{"formula": "α-quartz GeO2", "sg": "P3121", "case": "Ir on Ge's site", "xc": "r²SCAN", "remark": "this charge state isn't settled", "Ir–O nearest-neighbour bond length for charge 0 [angstrom]": 1.89, "displacement of Ir from the lattice site in charge state 0 [angstrom]": 0.24, "Ir–O nearest-neighbour bond length for charge -1 [angstrom]": 1.98, "displacement of Ir from the lattice site in charge state -1 [angstrom]": 0.14, "Ir–O nearest-neighbour bond length for charge -2 [angstrom]": 1.88, "displacement of Ir from the lattice site in charge state -2 [angstrom]": 0.60}
{"formula": "HfO2", "sg": "Pca21", "case": "Ir on Hf's site", "xc": "r²SCAN", "Ir–O nearest-neighbour bond length for charge -5 [angstrom]": 2.06, "displacement of Ir from the lattice site in charge state -5 [angstrom]": 1.28}